Computed values

Compound, Symmetry, experiment, Method, Remark, Result
Co2P3O10, P-1, -, r2SCAN+U+rVV10, -, highest magnetic moment on any atom 2.91 Bohr magnetons; net magnetization 0.00 T; energy advantage of parallel spin alignment over the best alternative arrangement -13 meV per magnetic atom
Li(O2)4, R-3m, -, r²SCAN, the magnetic order is undecided, highest magnetic moment on any atom 0.53 Bohr magnetons; net magnetization 0.32 T; magnitude of the spin polarisation of the Fermi-level density of states 100 %
MnVO4, Cmcm, -, r2SCAN+U, -, highest magnetic moment on any atom 3.37 Bohr magnetons; net magnetization 0.00 T; energy advantage of parallel spin alignment over the best alternative arrangement -41 meV per magnetic atom
EuTl3, P63/mmc, -, r²SCAN, -, highest magnetic moment on any atom 6.91 Bohr magnetons; net magnetization 0.00 T; magnitude of the spin polarisation of the Fermi-level density of states 0.00 %; energy advantage of parallel spin alignment over the best alternative arrangement -13 meV per magnetic atom
mullite-type BiMn2O5, -, -, HSE06, -, highest magnetic moment on any atom 3.28 Bohr magnetons; net magnetization 0.00 T; energy advantage of parallel spin alignment over the best alternative arrangement -11 meV per magnetic atom
Co3(C2O4)(SeO3)2, C2/m, -, r2SCAN+U, -, highest magnetic moment on any atom 2.62 Bohr magnetons; net magnetization 0.00 T; energy advantage of parallel spin alignment over the best alternative arrangement -11 meV per magnetic atom
ytterbium orthochromite, Pnma, "ordered moment 2.8 μB (orthorhombic perovskite, for Cr, neutron diffraction)", HSE06, -, highest magnetic moment on any atom 2.41 Bohr magnetons; net magnetization 0.00 T; energy advantage of parallel spin alignment over the best alternative arrangement -15 meV per magnetic atom
MnPd3O8, R-3m, -, r²SCAN, -, highest magnetic moment on any atom 2.53 Bohr magnetons; net magnetization 0.00 T; energy advantage of parallel spin alignment over the best alternative arrangement -17 meV per magnetic atom
Rb2CoF4, I4/mmm, -, r²SCAN, -, highest magnetic moment on any atom 2.58 Bohr magnetons; net magnetization 0.00 T; energy advantage of parallel spin alignment over the best alternative arrangement -50 meV per magnetic atom
B2 CoGa, Pm-3m, -, r²SCAN, -, highest magnetic moment on any atom 0.72 Bohr magnetons; net magnetization 0.00 T; magnitude of the spin polarisation of the Fermi-level density of states 0.00 %; energy advantage of parallel spin alignment over the best alternative arrangement -38.6 meV per magnetic atom
Rb2LiMnH6, P-3m1, -, r²SCAN, the magnetic order is undecided, highest magnetic moment on any atom 1.58 Bohr magnetons; net magnetization 0.16 T; energy advantage of parallel spin alignment over the best alternative arrangement 0.0 meV per magnetic atom
Fe15O16, P1, -, r2SCAN+U, -, highest magnetic moment on any atom 3.94 Bohr magnetons; net magnetization 0.14 T; energy advantage of parallel spin alignment over the best alternative arrangement -58 meV per magnetic atom